First-principles data

gaseous n-C3F7OCH3, name: heptafluoropropyl methyl ether by ωB97M-V//ωB97X-D3(BJ) => O 2p component of the MO hosting the attached electron after dissociation of the anion 60 %, C 2p component of the MO hosting the attached electron after dissociation of the anion 24 %, F 2p component of the MO hosting the attached electron after dissociation of the anion 10 %, r_rms of the excess-electron orbital (fragmented anion) 2.0 Å